1. BaF4GeO in No. 57, Cl substitutional on O (Cl_O): r²SCAN with HSE06 band edges (1−/1+) thermodynamic transition level above the valence band edge 4.69 eV, (1−/1+) thermodynamic transition level below the conduction band edge 1.59 eV
2. wurtzite GaN in P63mc, Ge on Ga's site next to Si on Ga's site: hybrid DFT (HSE06) (remark: shallow levels aren't counted) sole stable charge state q 2 e
3. Al3C5Hf3 in No. 194, dilute O substitutional on C (O_C): DFT (r2SCAN) ΔH_soln (at solute saturation) 1.81 eV, ΔV -0.8 Å³ per solute atom
4. (210) AlPt2 surface in No. 62, outermost layer PtAl, subsurface Pt: DFT (r2SCAN) scalar surface stress ½ Tr f (positive if tensile) 3.7 N/m
5. P4SiSnZn2 in No. 82, As substitutional on Si (As_Si): hybrid DFT (HSE06) (0/1+) thermodynamic transition level above the valence band edge 1.44 eV, (0/1+) thermodynamic transition level below the conduction band edge 0.50 eV, (1−/0) thermodynamic transition level above the valence band edge 1.80 eV, (1−/0) thermodynamic transition level below the conduction band edge 0.15 eV
6. (010) BaLa2NiO5 surface in No. 71, outermost layer 2 O, subsurface BaLa2NiO, from the bulk band edges: r²SCAN+U IP 5.17 eV
7. As2Se3 in No. 2, Al substitutional on As (Al_As), site 2i at 0.39 0.69 0.67: r²SCAN+rVV10 with HSE06 band edges (remark: further charges may be stable) no. of unpaired e⁻ (charge 0) 0.00, no. of unpaired e⁻ (charge -1) 1, no. of unpaired e⁻ (charge -2) 0.00
8. CdCu2S3SeSi in No. 8, Al substitutional on Si (Al_Si), in the growth that favours it most: r²SCAN with HSE06 band edges midgap formation energy 0.51 eV
9. B2 MnNi in Pm-3m, (111) surface, ending in half a plane of Ni over Mn: DFT (r2SCAN) scalar surface stress ½ Tr f (positive if tensile) 2.5 N/m
10. rutile SnO2 in P42/mnm, F on O's site next to N on O's site: DFT (r2SCAN) metastable (3+/4+) thermodynamic transition level above the valence band edge -0.42 eV
11. I2O6S in No. 15, O self-interstitial (O_i), in equilibrium with the phases into which the crystal would decompose: r²SCAN+rVV10 with HSE06 band edges (remark: further charges may be stable) midgap formation energy 0.34 eV
12. zinc-blende SeZn, interstitial Sb (Sb_i) diffusion, 3+ charge state: DFT (r2SCAN) (remark: this method missed its lab check) E_m (3D) 0.32 eV
13. CaZnO2 in Pna21, interstitial O, in the growth that favours it most: r²SCAN with HSE06 band edges E_form at the VBM (q = +1) 2.19 eV, E_form at the VBM (q = 0) 2.08 eV, E_form at the VBM (q = -1) 4.05 eV, E_form at the VBM (q = -2) 6.36 eV
14. AlAs2K3 in No. 2, vacancy on the K sublattice (V_K), site 2i at 0.22 0.58 0.26: r²SCAN+rVV10 with HSE06 band edges (remark: further charges may be stable) no. of unpaired e⁻ (charge 0) 1, no. of unpaired e⁻ (charge -1) 0.00
15. Al7N8Sc in No. 8, Al-on-N antisite defect (Al_N), site 4b at 0.03 0.26 0.18: r²SCAN with HSE06 band edges (remark: further charges may be stable) ZPL (h⁺ capture at q = +2) 2.75 eV, reorganisation energy λ for hole capture by a centre of charge +2 0.76 eV, mean phonon energy E_ph for capture of a hole by the +2 charge state 69 meV, lower-bound estimate of the Huang–Rhys parameter S for hole trapping in charge state +2 10.9, classical hole capture barrier (q = +2) 1.31 eV, photoluminescence peak energy for radiative recombination of a valence-band hole with the defect in charge state +2 1.99 eV
16. BAs in F-43m, Ca migration by the vacancy mechanism, zinc-blende, on B's site, paired with a vacancy of B, charge -4: hybrid DFT (HSE06) (remark: The guest and the vacancy have formal charges of one sign, so they may repel, and be kept together only by the definition; The r2SCAN search in 216 sites also met a path whose top is at only about 3.2 eV) E_m (3D) 3.99 eV
17. (311) O4Y2Zn surface in No. 12, outermost layer ZnO (out of O4Y2Zn), subsurface Y2O3 (out of O4Y2Zn) and O4Y2Zn: DFT (r2SCAN) E_surf 1.08 J m⁻²
18. AsMnNi in No. 189: DFT (r2SCAN) formation energy from the elements -0.40 eV atom⁻¹
19. (110) Hg2MgTe3 surface in No. 36, outermost layer Hg2Te2, subsurface MgHgTe2, from the bulk band edges: r²SCAN+rVV10 IP 5.34 eV
20. Ho3GaO6 in Cmc21, (110) surface, ending in O over Ho, from the bulk band edges: DFT (r2SCAN) (remark: 4f levels left out) IP 5.67 eV
21. rock-salt ScP in Fm-3m, (110) surface, ending in half a plane of ScP over ScP: DFT (r2SCAN) scalar surface stress ½ Tr f (positive if tensile) 0.8 N/m
22. monoclinic HfO2 in No. 14, vacancy–S complex (V_O–S_O): DFT (r2SCAN) (remark: S_O–v_O(+8) is lower with its parts further apart; S_O–v_O(+8) has rearranged away from the named sites; S_O–v_O(+8) may not be converged; the host may rearrange around S_O–v_O(+8); a level of S_O–v_O may be missing) metastable (7+/8+) thermodynamic transition level above the valence band edge 0.39 eV
23. AgAlMg2Se4 in No. 121, vacancy on the Al sublattice (V_Al): r²SCAN+rVV10 with HSE06 band edges (remark: further charges may be stable) (3−/2−) thermodynamic transition level above the valence band edge 2.40 eV, (3−/2−) thermodynamic transition level below the conduction band edge 0.51 eV
24. cation-ordered rock-salt Li3NbO4, Er substitutional on Li (Er_Li): r²SCAN with HSE06 band edges (remark: further charges may be stable) N_unpaired (excluding 4f, q = +2) 0.00, N_unpaired (excluding 4f, q = +1) 1, N_unpaired (excluding 4f, q = 0) 0.00